At the ωB97M-V without VV10//ωB97X-D3(BJ) level, gaseous Ru(MeCp)H (name: hydrido(methylcyclopentadienyl)ruthenium) shows a dipole moment μ of 2.34 D.
According to PBE0-D3(BJ), gaseous Hf(SiMe3)(OMe)3 has a molecular dipole moment of 2.73 D, a highest occupied molecular orbital eigenvalue, ε_HOMO of -5.89 eV, a calculated H-L gap of 5.51 eV, a zero-point energy (ZPE) of 616.5 kJ mol⁻¹, a S°(298 K) of 640 J/(mol K) and a harmonic ν̃ of the most intense IR band of 1221 1/cm.
According to scalar-relativistic r2SCAN, an isolated neutral V–Ta atom pair (lowest electronic state found, positive if the Ta end is positive) has a dipole at 0.3 Å internuclear separation of -0.12 D, a dipole at 0.35 Å internuclear separation of 1.30 D, a dipole at 0.4 Å internuclear separation of 1.53 D, a dipole at 0.45 Å internuclear separation of -1.42 D, a dipole at 0.5 Å internuclear separation of -3.41 D and a dipole at 0.6 Å internuclear separation of -3.90 D.
At the scalar-relativistic r2SCAN level, an isolated pair of neutral Ag and Cs atoms (lowest electronic state found, positive if the Cs end is positive) shows a dipole at 0.35 Å internuclear separation of 0.35 D, a dipole at 0.4 Å internuclear separation of 0.93 D, a dipole at 0.45 Å internuclear separation of 2.77 D, a dipole at 0.5 Å internuclear separation of 3.94 D, a dipole at 0.6 Å internuclear separation of -1.79 D and a dipole at 0.7 Å internuclear separation of 1.71 D.
According to rev-vdW-DF2, gaseous Cu(C7H10F6NO)2 (C7H10F6NO has SMILES CNC(C)CC([O-])(C(F)(F)F)C(F)(F)F) (from the crystal with space group P2/c, 2 formula units per primitive cell) has a μ of 1.98 D, a lowest harmonic wavenumber of 22 1/cm, a mean bond length ⟨d(Cu–O)⟩ of 1.916 Å and a mean bond length ⟨d(Cu–N)⟩ of 2.044 Å.
According to ωB97M-V without VV10//ωB97X-D3(BJ), gaseous RhCl(PF3) (name: chloro(trifluorophosphine)rhodium) (remark: a ground state's spin is unsure) has a dipole moment μ of 3.95 D.
At the PBE0-D3(BJ) level, gaseous HCl shows a molecular dipole moment of 1.11 D, an orbital energy of the HOMO, ε_HOMO of -9.49 eV, a calculated H-L gap of 9.04 eV, a zero-point energy (ZPE) of 17.9 kJ mol⁻¹ and a S°(298 K) of 187 J/(mol K).
At the ωB97M-V without VV10//ωB97X-D3(BJ) level, gaseous ClOF (name: fluorooxochlorine) shows a dipole moment μ of 2.00 D.
According to ωB97M-V without VV10//ωB97X-D3(BJ), gaseous CrH (name: chromium monohydride) has a dipole moment μ of 3.50 D.
According to scalar-relativistic r2SCAN, an isolated neutral Ne–Ta atom pair (lowest electronic state found, positive if the Ta end is positive) has a dipole at 2 Å internuclear separation of -1.89 D, a dipole at 2.2 Å internuclear separation of -1.64 D, a dipole at 2.4 Å internuclear separation of -1.35 D, a dipole at 2.6 Å internuclear separation of -1.05 D, a dipole at 2.8 Å internuclear separation of -0.79 D and a dipole at 3 Å internuclear separation of -0.57 D.
At the PBE0-D3(BJ) level, gaseous SiH2(NHMe2) shows a molecular dipole moment of 5.30 D, a highest occupied molecular orbital eigenvalue, ε_HOMO of -5.22 eV, a calculated H-L gap of 4.60 eV, a zero-point energy (ZPE) of 291.8 kJ mol⁻¹, a S°(298 K) of 322 J/(mol K) and a harmonic ν̃ of the most intense IR band of 1984 1/cm.
According to ωB97M-V without VV10//ωB97X-D3(BJ), gaseous PHF2 (name: difluorophosphine) has a dipole moment μ of 1.34 D and a static isotropic electronic polarizability α_iso of 4.05 Å³.